Compound & Space group & experiment & Theory & Theoretical energy band gap [eV] \\
\hline
Hg4SiS6 & Cc & - & HSE06 & 1.32 \\
orthorhombic Ag2 Ge1 O3 & P2₁2₁2₁, no. 19 & Ag2 Ge1 O3 (phase not stated): band gap 1.8 eV & DD-r²SCANH with spin-orbit coupling & 1.71 \\
triclinic Mg₄Al₃Os(HPO₄)₄(PO₄)₄·8H₂O & P1, no. 1 & - & r²SCAN & 1.11 \\
tetragonal Ca1 O2 & I4/mmm, no. 139 & - & r²SCAN0 & 6.01 \\
triclinic Al7 B1 O72 V24 & P1̄, no. 2 & - & HSE06 & 3.69 \\
tetragonal As2 Be2 Sr1 & I4/mmm, no. 139 & - & HSE06 with spin-orbit coupling & 1.12 \\
spinel ZnGa₂O₄ & - & - & G0W0 with spin-orbit coupling & 5.00 \\
cubic Cd6 O8 Sn1 & Fm3̄m, no. 225 & - & r²SCAN & 0.57 \\